[r2SCAN] TlI-type SnS (remark: doubtful: it includes the strain energy of another functional's geometry): energy relative to the Pnma structure = 26.30 meV/atom